crystal & space group & case & method & remark & result \\
\hline
diamond-cubic Ge & #227 & H_Ge center, -3 charge state, H relaxes to an interstitial-like position next to the vacated site, phonon scattering by free carriers not included & PBEsol (partly with r2SCAN force constants) + T-matrix and Boltzmann transport & the same calculation in r2SCAN missed its lab check on dopants that give free carriers; rough, as it's largely extrapolated to long waves; rough, as its electronic state depends on the k-points; the host's gap nearly or wholly closes in this functional; rough, as an atom is too loosely held to be harmonic; sensitive to a small gap between the defect's levels & lattice thermal conductivity at 300 K (1e21 defects/cm³) 3.92 W/(m K) \\
RuSi & #221 & Si randomly substituted for Ru, concentration 24% on the ruthenium sublattice, 11.8 per 100 sites overall & GGA-PBEsol & the lattice partly rebuilt itself on relaxing; a cell changed shape, which a film might not allow; not fully relaxed & density 6.90 g/cm³; volume change from the perfect crystal with as many sites (uncertain by 0.5 points or more) 8.8 % \\
near-interface V_N in a pseudomorphic Al0.25Ga0.75N/GaN(0001) heterostructure & - & 4.1 Å into the Al0.25Ga0.75N from interface 2, the N face, (000-1), of GaN against Al0.25Ga0.75N, at a site bonded to 1 Al + 3 Ga & HSE & one site in one model; this method missed its lab check & effective correlation energy U (charge +2) -0.10 eV; effective correlation energy U (charge +1) 2.72 eV; effective correlation energy U (charge 0) 0.17 eV \\
amorphous In-Ga-Zn oxide (In:Ga:Zn = 3:1:2) & - & Zn atom (bonded to 5 O at 1.94 to 2.49 Å), defect-free, quenched sample 6 & r2SCAN with semicore states & such values missed their lab check; a learned potential made the glass & quadrupole coupling C_Q of ⁶⁷Zn -15.2 MHz \\
sandwich of m-phase HfO2(010) between tungsten (110) slabs (oxygen content raised by 5.6 atoms per nm²) & - & O atom (bonded to 4 Hf at 2.10 to 2.22 Å; 3.2 Å from the defect's centre; 4.3 Å into the monoclinic HfO2(010) from the electrode's outer plane) at interstitial O (1.5 Å into the monoclinic HfO2(010) from the electrode's outer plane) in a stack & r²SCAN & one small model of the interface & Bader charge of O (ground state) -1.39 e; gain of electrons on the atom with a core hole (in the bands within about 1 eV of the Fermi level) 0.00 \\
the gas-phase reaction Al(N(CH3)2)2I → Al(N(CH3)2)I + N(CH3)2 & - & - & r2SCAN-D4//PBE0-D3(BJ) & not checked against measurements & reaction enthalpy at 298 K 339.2 kJ/mol \\
a bilayer of PtSSe (S-Pt-Se from the bottom) on H-MoTe2 sliding from AbA BcA to AbA CaB stacking & - & sites lettered from the bottom, anions in capitals, strained to a common lattice & HSE06-D3(BJ) on r2SCAN+rVV10 geometries & not checked against measurements & change in the electrostatic potential step (vacuum above minus below) 183.1 mV; switchable 2D polarization (half the magnitude of the change in the vertical dipole per area) 0.810 pC/m \\
gas-phase reaction Sc(acac)3 → Sc(CH3C(O)CHC(CH2)O)(acac) + Hacac & - & Hacac: acetylacetone (enol), acac: acetylacetonate & ωB97M-V & - & magnitude of the transition state's imaginary frequency 721 cm-1; C-H distance in the transition state (breaking bond) 1.611 Å; Sc-O distance in the transition state (breaking bond) 2.31 Å; O-H distance in the transition state (forming bond) 1.125 Å \\
silicon (100) surface in the 2×1 reconstruction with one fluorine atom at each end of every dimer & - & etch step (*Si)2SiF2 + H2O(g) → (*Si)SiF2(OH) + *SiH (H2O breaking the Si-Si back bond; once the site has reacted with 1 F2), A_cell = 1.18 nm² & transition-state theory on RPBE//r2SCAN+rVV10 & r2SCAN+rVV10 missed its lab check on barriers & log10 of the rate of crossing the barrier in s⁻¹ (from the gas at 1 Torr, per free site, 25 °C) -16.3; log10 of the rate of crossing the barrier in s⁻¹ (from the gas at 1 Torr, per free site, 250 °C) -8.6; log10 of the rate of crossing the barrier in s⁻¹ (from the gas at 1 Torr, per free site, 600 °C) -4.4 \\
reaction Mo(N(CH3)2)4* → Mo(N(CH3)2)3* + N(CH3)2* on Mo(110) precovered with 1.7 N(CH3)2 per nm² & - & slab cell with a surface area of 1.75 nm² & harmonic transition-state theory on rev-vdW-DF2 & this method missed its lab check on clean surfaces' barriers; may be too fast, as any rise to the separated fragments isn't counted & log10 of the forward rate constant in s⁻¹ (200 °C) 12.2; log10 of the forward rate constant in s⁻¹ (300 °C) 12.3; log10 of the forward rate constant in s⁻¹ (400 °C) 12.4; log10 of the reaction probability per collision from the gas (300 °C, if the layer doesn't block it) 0.0 \\
reaction Ru(CH3)Cp(CO)2* + H* → Ru(CH3)(CO)2* + CpH* on Ru(0001) & - & - & optB88-vdW//rev-vdW-DF2 & the same calculation in rev-vdW-DF2 missed its lab check; only an estimate, as no saddle converged & activation barrier from the separately adsorbed reactants 0.96 eV \\
wurtzite GaN & #186 & Sr_Ga center, -1 charge state, 1 × 10²⁰ defects per cm³, at 300 K within the relaxation time approximation, excluding scattering by free carriers & PBEsol (partly with r2SCAN force constants) + T-matrix and Boltzmann transport & the same calculation in r2SCAN missed its lab check on dopants that give free carriers; the defect's scattering is probably a little low; from a small supercell, whose images affect the defect strongly & phonon frequency (below which 50% of the heat is carried) 2.6 THz; phonon mean free path (below which 50% of the heat is carried) 160 nm \\